Hf3Zr2C4N (space group R3m) | SevenNet-l3i5 (machine-learned potential) | shear modulus (Hill average): 147.8 GPa | Young's modulus (Hill average): 365.7 GPa | elastic constant C11: 427.7 GPa | elastic constant C12: 134.4 GPa | elastic constant C13: 138.6 GPa | elastic constant C33: 411.7 GPa
VNb2TaO8 (space group P2/m), +1% uniaxial strain along [100] | DFT (PBE) | uniaxial stress, positive in tension: 1.415 GPa